Q: What does r2SCAN meta-GGA give for Ga3Al3O8 [Cm]?
A: The shear modulus is 62 GPa.